InVTe3 in P21/m was studied in r2SCAN+rVV10, where its mean spins with what they induce (V) equals 2 μB.
In2Cr2TiS6 in C2/m was studied in r2SCAN meta-GGA, where its mean spins with what they induce (Cr) equals 3 μB.
Cu2BiGdO2S2 in P4mm, no. 99 was studied in r2SCAN meta-GGA, where its mean spins with what they induce (Gd) equals 7 μB.
Within r2SCAN+U, LiEuP3O9 in P-1 is found to have a mean spins with what they induce (Eu) of 7 μB.
Within r2SCAN+U, Ba2VSi2O8 in P4bm is found to have a mean spins with what they induce (V) of 1 μB.
Within r2SCAN meta-GGA, CrYC2 in P6_3/mmc, no. 194 is found to have a mean spins with what they induce (Cr) of 1.52 μB.
Nb2FeAu in P4/mmm was studied in r2SCAN meta-GGA, where its mean spins with what they induce (Fe) equals 1.87 μB.
Within r2SCAN+U, BiCr2SbO8 in Cmmm is found to have a mean spins with what they induce (Cr) of 3 μB.